DFT results

compound	space group	system	method	remark	result
HgNaSe	C2/m	(010) face, slab thickness = 10.7 Å	HSE	-	conduction band minimum below the vacuum level 2.75 eV
calcium iridate (CaIrO3)	-	(001)-cut slab, roughly 10 angstroms thick	GGA-PBEsol	-	calculated band gap 0.00 eV
B-Nb2O5	C2/c	La substituting for Nb, 1 in 8	HSE	-	lattice parameter along the a axis 12.90 Å; b-axis lattice constant 4.966 Å; cell parameter along the c axis 5.707 Å; doped-site bond distance d_avg, averaged over the 6 nearest neighbours 2.403 Å; ΔV/V (per-atom volumes) 4.229 %
BiIr2SbSe2	P2_1	-	HSE	-	calculated band gap 1.42 eV
B-Ta2O5	C2/c	In substituting for Ta, 1 in 8	r²SCAN	-	ΔE_sub 9.10 eV
PdCr2Te6	-	neutral tellurium vacancy in a sheet, 36-atom cell, chemical potentials of the pure elements	GGA-PBEsol	-	formation energy 1.29 eV
ZnCuBa2	P6_3/mmc	substitutional cadmium impurity at the copper site, site fraction 1/8	GGA-PBEsol	-	electronic DOS in a window of about ±0.4 eV centered on the Fermi energy 0.851 states/eV per atom
CdZn2S3	Cmc2_1	-	r²SCAN	-	formation energy from the elements -0.92 eV/atom
Fe3RuTa2	P6_3/mmc	-	HSE12	-	calculated band gap 0.00 eV
Al9Hf2Sc	P4/mmm	neutral hafnium antisite on the aluminum site (site 3 of 4), 24-atom supercell	HSE03	-	electronic DOS in a window of about ±0.4 eV centered on the Fermi energy 0.324 states/eV per atom
Ti2CuSb3	P-4m2	substitutional germanium impurity at the antimony site (5-fold site), site fraction 1/12	r²SCAN+SOC	-	electronic DOS in a window of about ±0.4 eV centered on the Fermi energy 0.654 states/eV per atom
GeSi5	R3	neutral germanium vacancy (site 1 of 2), 48-atom supercell	DD-r²SCANH	doubtful: a hybrid seldom loses a moment, so this one has probably kept a false state from its start	total spin moment m_s of the cell 0.000 Bohr magnetons; maximum site-projected spin moment 0.000 Bohr magnetons
Y4Cd4Al3Ga	Imm2	-	r²SCAN	-	formation energy from the elements -0.47 eV/atom
Hf3CdMg2N6	P31m	-	N12-SX	-	calculated band gap 3.49 eV
Pb6SnSe2Te5	I4mm	-	r²SCAN	-	calculated largest spacing between adjacent energy levels near the Fermi level 0.734 eV; calculated E_gap (HOMO-LUMO) 0.734 eV
Pt5RhTa6	Immm	neutral rhodium antisite on the tantalum site (next to 6 Pt, 2 Rh and 4 Ta), 36-atom cell, chemical potentials of the pure elements	SOGGA	doubtful: it includes the strain energy of another functional's geometry	formation energy 0.39 eV
monoclinic NbTe2	C2/m	Cd substituting for Nb (site 2 of 2), 1 in 9	optB88-vdW	doubtful: it includes the strain energy of another functional's geometry	ΔE_sub 1.60 eV
Mo4W2Nb3	P-3m1	(10-10) face, slab thickness = 11.7 Å	HSE	-	work function Φ 3.91 eV
Mg6Y2Zr	P6/mmm	(10-10) surface, 7.7 Å film	HSE12s	doubtful: it includes the strain energy of another functional's geometry	surface energy γ 0.95 J m-2
Ga3Ti10As3	P-62m	substitutional hafnium impurity at the titanium site (next to 2 As, 3 Ga and 10 Ti), site fraction 1/20	r²SCAN+rVV10	-	electronic DOS in a window of about ±0.4 eV centered on the Fermi energy 0.671 states/eV per atom
TiZrHf2Se8	P2	two-dimensional (2D) nanosheet, 2-layer slab	DFT-LDA	-	IP 5.76 eV
Hf2Fe3Sn	P63/mmc	neutral Fe-on-Sn antisite, 36-atom cell, from the pure elements	r²SCAN+rVV10	-	formation energy 0.19 eV
TiZr3S4Se4	-	two-dimensional (2D) nanosheet	BLYP	doubtful	conduction band minimum below the vacuum level 5.02 eV
YLaMg	I4mm	(100) face, slab thickness = 9.4 Å	GGA-PBEsol	-	electronic DOS in a window of about ±0.2 eV centered on the Fermi energy 1.277 states/eV per atom